Computed values

According to DFT-HSE06, In₂ZnGeP₄ (space group I-42m) has a computed direct gap Eg^dir of 1.69 eV and a computed band gap with SOC of 1.65 eV.

At the r2SCAN+rVV10 level, MoWTeSe₃ (space group Pmn2₁) (temperature: 300) shows a r2SCAN Boltzmann-transport lattice thermal conductivity κl along the best-conducting direction at room temperature of 36.94 W/m·K, an isotropic average of the lattice thermal conductivity tensor at room temperature without isotopic disorder (phonon Boltzmann equation, r2SCAN meta-GGA) of 24.14 W/m·K, a four-phonon scattering rate of heat-carrying phonons normalized to their total rate at room temperature (Boltzmann equation, r2SCAN functional) of 2.0 %, a Λ50 at room temperature (phonon BTE, r2SCAN) of 153.3 nm, a κL along a at room temperature (BTE, r2SCAN) of 36.94 W/m·K and a BTE-calculated b-direction phonon thermal conductivity κph at room temperature in r2SCAN of 29.77 W/m·K.